Computed values

We ran r2SCAN+U on alluaudite-type NaCo3(HPO4)2(PO4) and found that its nearest-neighbour bond length d(H–O) is 1.05 Å, its nearest-neighbour bond length d(P–O) is 1.52 Å, its nearest-neighbour bond length d(Co–O) is 2.06 Å and its nearest-neighbour bond length d(Na–O) is 2.32 Å.
We ran r2SCAN on Zr6Rh16Si7 (Fm-3m) and found that its nearest-neighbour bond length d(Rh–Si) is 2.44 Å and its nearest-neighbour bond length d(Zr–Rh) is 2.79 Å.
When C20H15N2OP (P-1) is calculated with r2SCAN+rVV10, the nearest-neighbour bond length d(C–H) is 1.08 Å, the nearest-neighbour bond length d(C–N) is 1.31 Å, the shortest C–C bond length is 1.37 Å and the nearest-neighbour bond length d(P–O) is 1.49 Å.
When KNa2AlH6 (R3) is calculated with r2SCAN, the nearest-neighbour bond length d(Al–H) is 1.76 Å, the nearest-neighbour bond length d(Na–H) is 2.17 Å and the nearest-neighbour bond length d(K–H) is 2.46 Å.
When MnNb2Se4 (C2/m) is calculated with r2SCAN, the nearest-neighbour bond length d(Nb–Se) is 2.57 Å and the nearest-neighbour bond length d(Mn–Se) is 2.61 Å.
When Y5BiP6 (C2/m) is calculated with r2SCAN, the nearest-neighbour bond length d(Y–P) is 2.81 Å and the nearest-neighbour bond length d(Bi–P) is 2.90 Å.
When Fr2KSbI6 (Fm-3m) is calculated with r2SCAN+rVV10, the nearest-neighbour bond length d(Sb–I) is 2.99 Å, the nearest-neighbour bond length d(K–I) is 3.27 Å and the nearest-neighbour bond length d(Fr–I) is 4.43 Å.
When Mg8Ag2Al (Imm2) is calculated with r2SCAN, the nearest-neighbour bond length d(Mg–Ag) is 2.76 Å and the nearest-neighbour bond length d(Mg–Al) is 2.86 Å.
When Sc2HfAl9 (P4/mmm) is calculated with r2SCAN, the nearest-neighbour bond length d(Sc–Al) is 2.87 Å, the shortest Al–Al bond length is 2.88 Å and the nearest-neighbour bond length d(Hf–Al) is 2.88 Å.
We ran r2SCAN on Mg6Sn2Ge (Immm) and found that its nearest-neighbour bond length d(Mg–Ge) is 2.78 Å and its nearest-neighbour bond length d(Mg–Sn) is 2.90 Å.
When Li2CdFeCl6 (P1) is calculated with r2SCAN+U, the nearest-neighbour bond length d(Fe–Cl) is 2.43 Å, the nearest-neighbour bond length d(Li–Cl) is 2.47 Å and the nearest-neighbour bond length d(Cd–Cl) is 2.57 Å.
When Cs2Pa2PuTe6 (C2/m) is calculated with r2SCAN+rVV10, the nearest-neighbour bond length d(Pa–Te) is 3.11 Å, the nearest-neighbour bond length d(Pu–Te) is 3.19 Å and the nearest-neighbour bond length d(Cs–Te) is 3.80 Å.